DFT results

At the DFT (r2SCAN) level, Mn12Ge5 in R32 (remark: metallic, and in good metals electrons carry most of the heat) shows a K/μ of 1.76, a longitudinal speed of sound of 4.31 km s⁻¹, a sound velocity vT (shear mode) of 2.45 km s⁻¹, an average sound velocity of 2.73 km s⁻¹, a ΘD of 331 K and a minimum lattice thermal conductivity of 0.85 W/m·K.
According to r²SCAN shifted to the HSE06 gap, NaBiWTeO8 in I-4 has a refractive index extrapolated to infinite wavelength of 2.10, a high-frequency relative permittivity of 4.39, an optical constant n at 589 nm of 2.16, a long-wavelength birefringence of 0.023, a birefringence at 589 nm of 0.024 and a reciprocal dispersive power of 24.
According to DFT (r2SCAN), VSbO4 in Pnna has a 3d orbital population per V atom (occupied states) of 2.9, a V 3d-band center vs. VBM (occupied states) of -4.23 eV, a 5s orbital population per Sb atom (occupied states) of 1.6, a Sb 5s-band center vs. VBM (occupied states) of -6.18 eV, a 5p orbital population per Sb atom (occupied states) of 1.4 and a Sb 5p-band center vs. VBM (occupied states) of -4.03 eV.
According to DFT (r2SCAN), NdNiGa in Pnma, orthorhombic has a nearest-neighbour Ni–Ga distance of 2.47 Å and a nearest-neighbour Nd–Ni distance of 2.93 Å.
At the r²SCAN+rVV10 level, Sr2Sn2AsP in P4mm, tetragonal (remark: metallic, and in good metals electrons carry most of the heat) shows a Wiedemann–Franz estimate of the electron thermal conductivity in r2SCAN at 300 K of 14 W/m·K, a K/μ of 1.77, a longitudinal speed of sound of 4.01 km s⁻¹, a sound velocity vT (shear mode) of 2.28 km s⁻¹, an average sound velocity of 2.53 km s⁻¹, a ΘD of 246 K and a minimum lattice thermal conductivity of 0.50 W/m·K.
At the DFT (r2SCAN) level, Mg14ZrNi in P-6m2 shows a nearest-neighbour Mg–Ni distance of 2.92 Å, a nearest-neighbour spacing d(Mg–Mg) of 2.99 Å and a nearest-neighbour Mg–Zr distance of 3.13 Å.
According to r²SCAN+U+rVV10, Cu5CdBr12 in C2/m has a formation enthalpy of -0.53 eV/atom.
According to DFT (r2SCAN), TaNbNiRh in P4mm, tetragonal has a nearest-neighbour Nb–Ni distance of 2.56 Å and a nearest-neighbour Ta–Rh distance of 2.65 Å.